DFT results

formula	space group	theory	result
NaSc2S3	P63/mmc	r2SCAN	B0 67 GPa
Bi2CdIr11Pt2Sn12	P-3m1	r2SCAN	total magnetic moment per atom 0.00 μB/atom